DFT results

With HSE06, we obtain for oxygen interstitial near the heterointerface of an amorphous Al2O3 film on amorphous SiO2 (0.1 Å from interface 2 in a-SiO2, coordinated by 1 Al and 1 O in the +1 charge state and by 3 Al in the -2 charge state) (remark: one site in one model; shallow levels aren't counted) an equilibrium charge state for E_F = E_VBM of a-Al2O3 of 1 e and a q(E_F = E_CBM), a-Al2O3 of -2 e.